crystal	space group	system	experimental value	theory	result
NaTlS3	Cmc21, no. 36	-	-	r2SCAN+rVV10	minimum eigenvalue of the hole effective-mass tensor 0.77 m₀; largest principal effective mass of holes 2.56 m₀; magnitude of the exchange splitting of the valence band edge 0.00 eV; vertical energy spacing from the valence band edge to the next band below 0.33 eV
SrCaI4	Cmmm, no. 65	spin polarisation off	-	r2SCAN+rVV10	crystallographic density D_x 3.93 g cm⁻³; E_coh 3.51 eV per atom
matlockite-type BaClF	P4/nmm	-	density = 4.51 g/cm³ (tetragonal, 291 K)	r²SCAN	crystallographic density D_x 4.53 g cm⁻³; E_hull (compound itself excluded from the hull) -54 meV per atom; E_coh 5.04 eV per atom
PdGeS3	C2/m, no. 12	Ga_Ge	-	the study of a defect (r2SCAN+rVV10, against HSE06's band edges)	ΔH_f of the defect at E_F = E_VBM + E_g/2 in its most favorable growth limit 0.55 eV
Cu2GeTe3	Imm2, no. 44	neutral V_Cu, in the copper-rich limit	-	r²SCAN	formation enthalpy 0.28 eV
Zr7O8N4	P1	interstitial He	-	r²SCAN	change in total magnetic moment of the cell on adding one He atom 0.00 μ_B
In8Ir(PF6)7F6	P-1, no. 2	(112) surface plane	-	r²SCAN	surface energy 0.11 J/m²
V8C6Br	Immm, no. 71	spin polarisation off	-	r²SCAN	crystallographic density D_x 5.86 g cm⁻³; E_coh 5.90 eV per atom; electronic DOS g(E_F) 0.62 per eV per atom
Ba2Bi2O5	P21/c, no. 14	-	-	HSE06+D3	theoretical smallest direct band-gap energy E_g,dir 2.98 eV; theoretical fundamental gap including spin–orbit effects 2.77 eV; crystallographic density D_x 8.00 g cm⁻³; E_hull (compound itself excluded from the hull) -36 meV per atom
MnCo	Pm-3m, no. 221	-	-	r²SCAN	mean linear thermal expansion coefficient at 300 K within the full quasi-harmonic approximation (r2SCAN) 9.4 10⁻⁶/K; r²SCAN fraction of the positive part of CTE(300 K) compensated by modes with γ_i < 0 0.00 %
SrAg8In4	I4/mmm, no. 139	-	-	r²SCAN	net magnetic moment μ 0.00 μB per atom
AgZn2AlSe4	I-42m	-	-	DD-r2SCANH with spin-orbit coupling	theoretical bandgap energy 2.54 eV
CaYIn6	P4/mmm	-	-	r²SCAN	elastic shear modulus 26 GPa; E 68 GPa
Bi2MgTe4	R-3m, no. 166	-	-	vdW-DF-cx	work function difference ΔΦ between the two faces of a free-standing layer 0.00 eV
delta-SrSiO3	-	-	-	r2SCAN+rVV10	electron effective mass for density of states calculations 0.48 m₀; m*_DOS,h 6.96 m₀; smallest splitting between the lowest and next conduction bands near the conduction band minimum 1.22 eV; lightest principal electron mass 0.45 m₀; effective electron mass m_n* in the direction of largest mass 0.52 m₀; energy of the lowest opposite-spin conduction state above the conduction band minimum 0.00 eV
LaPd2Al10	Fmmm, no. 69	B_i	-	r²SCAN	binding energy for single-B insertion -0.93 eV; relaxation volume of one B interstitial 8.8 Å3; change in total magnetic moment of the cell on adding one B atom 0.00 μ_B
GdTl	P4/mmm, no. 123	-	-	r²SCAN	minimum swap energy ΔE_swap over pairs of unlike atoms 2.06 eV
Ti2CoNi	P4/mmm, no. 123	-	-	r²SCAN	elongation of the equilibrium crystal shape 1; degree of flatness of the equilibrium particle shape 1; average surface energy of the equilibrium crystal shape 2.04 J/m²; formation energy of a 5-nanometer particle -0.145 eV per atom; Wadell sphericity of the Wulff polyhedron 0.93
BaPd3Ag2	P6/mmm, no. 191	(21-32) surface plane	-	r²SCAN	surface energy 1.10 J/m²
VOBr	Pmmn	-	-	r2SCAN+rVV10	bulk elastic modulus 44 GPa
TmBiO3	Ibca, no. 73	-	-	the study of doping limits (r2SCAN, against HSE06's band edges)	p-type Fermi-level pinning energy above the valence-band maximum 0.55 eV; n-type dopability limit below the conduction-band minimum (CBM) 1.64 eV
Cu2CdSiTeS3	Cm, no. 8	-	-	r²SCAN	theoretical bandgap energy 1.02 eV
VMoO2	R-3m, no. 166	-	-	r²SCAN	maximum local magnetic moment 1.95 μ_B; μ_0M 0.00 T; magnitude of the spin polarisation P at the Fermi energy 0.00 %
AlI3Cl6	C2/c	-	-	r²SCAN	crystallographic density D_x 2.93 g cm⁻³; E_hull (compound itself excluded from the hull) -9 meV per atom; E_coh 2.36 eV per atom